Calculated properties

With r2SCAN, we obtain for the (100) surface of Rb2PdH4 [I4/mmm] (9.0 Å film) a surface energy per unit area of 0.24 J m-2.
With PBEsol, we obtain for Mn substituting for Cd (site 4 of 7) in Cd7SSe2Te4 [Cm] (1 in 14) a substitutional energy of 0.70 eV.
With PBEsol, we obtain for neutral H at an interstitial site (H_i) in Ti3TaC2N2 [#166] (32-atom host supercell, chemical potentials taken from the elemental phases) a formation energy of 1.52 eV.
Calculations on Ag10FeCu5 [#8] (near configuration) with r2SCAN yield a shortest Fe–Fe distance of 2.339 Å.
With WC, we obtain for the (1 0 0) face of HfTi2Ga2 [#127] (3.6 Å thick) a N(E) within ~0.2 eV of E_F of 1.446 states/eV per atom.
With PBEsol, we obtain for a neutral Hf monovacancy (VHf) in HfAuAl [#187] (cell size N_atoms = 36) (remark: doubtful) a N(E) within ~0.4 eV of E_F of 0.547 states/eV per atom.
With MS-B86bl, we obtain for a neutral Ta monovacancy (VTa) in TaO2F [#74] (cell size N_atoms = 32) a calculated widest band gap in the vicinity of the Fermi level of 1.635 eV and a calculated energy gap between occupied and unoccupied states of 0.085 eV. When undoped TaO2F (Pm-3m) is measured, the optical gap is 4.1 eV (powder, diffuse reflectance).
Calculations on a (110)-oriented slab of MgPdAuZn (ca. 13 Å thick, outermost gold exchanged for platinum) with BEEF-vdW yield a N(E) within ~0.2 eV of E_F of 0.364 states/eV per atom.
With MACE-MPA-0 (machine-learned potential), we obtain for the (11-20) surface of Co4ZnGa3 [R-3m] (6.0 Å film) a surface energy per unit area of 1.60 J m-2.
With r2SCAN, we obtain for Sr8SiGe3O16 [#1] an effective mass of electrons of 0.42 m_0.
With r2SCAN, we obtain for H4FeO2Br2 [#12] a lattice constant a of 7.652 Å, a unit-cell edge length b of 8.921 Å and a lattice parameter c of 3.795 Å.
Calculations on a (0001) film of Mg3Bi2 (about 14 Å thick, with Sb for the outermost Bi) with HSE12s yield an electron affinity (EA) of 5.01 eV.
Calculations on Sn6CuAg5 [#148] with r2SCAN+SOC (remark: doubtful: the cell and its end members may not have kept one structure) yield a mixing enthalpy with respect to P63/mmc SnCu and P63/mmc SnAg of 7.156 meV atom⁻¹.
Calculations on a (0001)-oriented slab of MoRu2 (ca. 13 Å thick) with HSE06 yield a WF of 4.51 eV.
With r2SCAN+rVV10, we obtain for the (1 0 0) face of Sc2V3O8 [#12] (14.9 Å thick) an electron affinity (EA) of 1.45 eV.
Calculations on the (0 0 1) face of NaCuZrTe3 [#62] (5.4 Å thick) with HSE06 yield an average distance from each atom to its closest neighbor of 2.749 Å, a vertical distance between the film's topmost and bottommost nuclei of 4.318 Å and a min. internuclear distance of 2.571 Å.